MoOCl4 in P-1 by r2SCAN+D4 => calculated minimum direct energy gap 1.61 eV
FeTiReO7 in R3 by r2SCAN+U => E_f -2.1 eV per atom
Hf3BN in R-3m by DFT (r2SCAN) => volume 14 A^3/atom
La3DyFe4O12 in Pm by r2SCAN+U => E_f -2.8 eV per atom
orthorhombic iron ditelluride by DFT (r2SCAN) => E_f -0.1 eV per atom; vs measured: formation enthalpy = -17.3 kcal/mol (ε, 298 K)
LiBaInP2 in Pmc21 by DFT (PBE) => volume 24 A^3/atom
ordered Na0.5Li1.5SO4 in P-1 by hybrid DFT (HSE06) => calculated band-gap energy 7.3 eV
CsV2AsO8 in P-3 by DFT (r2SCAN) => volume 16 A^3/atom